First-principles data

DD-RSH-CAM gives C on Zr's site in ZrO2 (space group P42/nmc) a most positive stable charge of 4 e and a lowest stable charge state q of -4 e.

r2SCAN+rVV10 with HSE06 band edges gives a zinc atom occupying an arsenic lattice site in As2Se3 (space group C2/m, monoclinic) (on the 4i site with 6 Se neighbours at a mean 2.68 Å) (remark: this method missed its lab check) a most positive stable charge of 0.00 e and a lowest stable charge state q of -1 e.

DFT-HSE06 predicts that the cobalt interstitial in zinc blende GaP (space group F-43m, cubic) (remark: a lower state may be missing; this method missed its lab check) has a most positive stable charge of 1 e.

r2SCAN+rVV10 with HSE06 band edges predicts that a tellurium atom occupying an antimony lattice site in GaSb-I (remark: this method missed its lab check) has a most positive stable charge of 1 e and a lowest stable charge state q of 0.00 e.